Within DFT (PBEsol), VSnS₄ (P2₁/c) is found to have a V/N of 19 Å³/atom.

Within DFT (PBEsol), Hf₃Ti₄CN₆ (R3m) is found to have an electronic DOS in a window of about ±0.4 eV centered on the Fermi energy of 0.347 states/eV per atom.

Within TM, Ba3Fe2PbO9 (P-3m1) is found to have a net magnetic moment μ of 0.5 μB/atom.

MoW₂Pt₁₂ (I4/m) was studied in DFT (PBEsol), where its computed VBM–CBM gap equals 0.0 eV.

Within hybrid DFT (HSE06), hR24-WB₃(10-10) (R-3m) (6.0 Å film) is found to have a computed VBM–CBM gap of 0.0 eV.

Within N12, a neutral F vacancy (site 1 of 3) in a sheet of In3SeF7 (33-atom cell) (remark: doubtful) is found to have a total spin moment m_s of the cell of 0.500 Bohr magnetons and a maximum local spin moment of 0.051 Bohr magnetons.

Within PBEsol+DMFT, In substituting for Mo (site 3 of 3) in Mo7CrN8 (P3m1) (1 in 14) is found to have a maximum long-time d-shell magnetic moment in the paramagnetic phase of 0.806 Bohr magnetons and a maximum instantaneous local moment of a d shell of 2.037 Bohr magnetons.

Within r2SCAN+SOC, Mg4Ir2GeSi (P-6m2) is found to have a computed VBM–CBM gap of 0.0 eV.

Within DFT (r2SCAN), a Ni atom occupying a B lattice site (Ni_B) in tusionite (MnB₂SnO₆) (1 in 8) is found to have a unit-cell parameter a of 4.794 Å, a cell parameter along the c axis of 15.15 Å, a mean dopant–neighbour distance over the 3 closest atoms of 1.900 Å and a lattice volume change on a per-atom basis of -0.323 %.

Within DFT (r2SCAN), CdSn₅Se₆(010) (C2/m) (6.3 Å film) is found to have an electron work function of 4.4 eV.

Within DSH, an Al atom occupying an Ag lattice site (Al_Ag) (site 2 of 2) in Ag₃PSe₄ (Pmn2₁) (1 in 12) is found to have a computed widest DOS gap near the Fermi level E_F of 1.336 eV and a computed occupied-unoccupied gap of 1.336 eV.

Ta₅Mo₃ (C2/m) was studied in DFT (PBEsol), where its electronic DOS in a window of about ±0.2 eV centered on the Fermi energy equals 0.790 states/eV per atom, its isotropic shear modulus μ (Hill approximation) equals 84.05 GPa, its E_VRH equals 225.1 GPa, its Poisson's ratio ν_H in the Hill approximation equals 0.339, its polycrystalline longitudinal sound velocity equals 4.818 km s⁻¹ and its transverse elastic wave velocity in the polycrystal equals 2.379 km s⁻¹.